First-principles data

crystal, space group, case, functional, remark, result
KScTe2, P63/mmc, -, mTASK, -, hole mass (harmonic mean over directions) 0.384 m_e
W5Mo4, No. 139, under uniaxial strain of +1.5% in the [110] direction, PET-OMAD-S (machine-learned potential), -, volume 15.6 Å³/atom
Fe4Ga3Ge, P4/mmm, -, PET-OMat-S (machine-learned potential), without LO-TO splitting, highest zone-center phonon 249 cm-1
Y2Ag2MgGa2, No. 1, "ordered, space group P1", r2SCAN+D3(BJ)-ATM, doubtful: it includes the strain energy of another functional's geometry, energy relative to the C2/m order 39.79 meV/atom
TiPtO4, Immm, -, LDA, doubtful: it includes the strain energy of another functional's geometry, formation energy -2.20 eV/atom
Zr6CN4O, No. 5, +3% equibiaxial strain in (001), HSE06, -, theoretical band gap 0.00 eV
ordered Zn0.8Hg0.2Se0.2Te0.8, No. 1, -, SCAN, -, theoretical band gap 0.94 eV
Nb9Ir, C2/m, -, r2SCAN, -, volume 17.4 Å³/atom
MnPb4, No. 69, +2% equibiaxial strain in (001), CHGNet 0.3.0 (machine-learned potential), not the ground state, volume 31.6 Å³/atom
Ru7Ge3Si, No. 187, -, OFR2, -, magnetic moment 0.20 μB/atom
Ti5W3CN3, No. 44, -, r2SCAN, -, density of states within about 0.4 eV of the Fermi level 0.584 states/eV per atom
Cu2HgSnS3Se, No. 8, -, PET-OMAD-S (machine-learned potential), without LO-TO splitting, highest zone-center phonon 321 cm-1
Y5O7, No. 12, under uniaxial strain of +4.5% in the [010] direction, r2SCAN, -, volume 14.0 Å³/atom
ZnCu2Al2S6, No. 1, -, PET-OMat-S (machine-learned potential), -, lowest optical phonon at the zone centre (negative if imaginary) 67.92 cm⁻¹
Sc2SnGeSb2Te8, Pm, -, CAM-B3LYP, -, theoretical band gap 2.35 eV
PdS2Br6, No. 2, external pressure of 8 GPa, r2SCAN+rVV10, doubtful, hole mass (harmonic mean over directions) 0.409 m_e